{"compound": "Ni2Si", "space_group": "Pnma", "system": "Ar at a vacancy trap on the Si sublattice", "method": "r2SCAN+rVV10 on rescaled r2SCAN geometries", "remark": "not checked against measurements; the whole cell distorts with the interstitial, so it may depend much on the cell's size; the small cell strains the interstitial, raising its energy", "log10 of the vacancies per host atom needed to trap half of the Ar (100 °C)": -69.2, "log10 of the vacancies per host atom needed to trap half of the Ar (400 °C)": -38.4, "log10 of the vacancies per host atom needed to trap half of the Ar (800 °C)": -24.1}
{"compound": "Ru", "space_group": "P6_3/mmc", "system": "bound vacancy–argon pair", "method": "r²SCAN", "remark": "not checked against measurements; the small cell strains the interstitial, raising its energy", "log10 of the vacancies per host atom needed to trap half of the Ar (100 °C)": -109.5, "log10 of the vacancies per host atom needed to trap half of the Ar (400 °C)": -61.2, "log10 of the vacancies per host atom needed to trap half of the Ar (800 °C)": -38.8}
{"compound": "RuSi", "space_group": "Pm-3m", "system": "Ar at a vacancy trap on the Si sublattice", "method": "RPBE on rescaled r2SCAN geometries", "remark": "not checked against measurements; the small cell strains the interstitial, raising its energy", "log10 of the vacancies per host atom needed to trap half of the Ar (100 °C)": -78.7, "log10 of the vacancies per host atom needed to trap half of the Ar (400 °C)": -43.1, "log10 of the vacancies per host atom needed to trap half of the Ar (800 °C)": -26.7}
{"compound": "Ti2AlC", "space_group": "P6_3/mmc", "system": "Ar at a vacancy trap on the C sublattice", "method": "r2SCAN+rVV10 on rescaled r2SCAN geometries", "remark": "not checked against measurements", "log10 of the vacancies per host atom needed to trap half of the Ar (100 °C)": -6.5, "log10 of the vacancies per host atom needed to trap half of the Ar (400 °C)": -3.7, "log10 of the vacancies per host atom needed to trap half of the Ar (800 °C)": -2.5}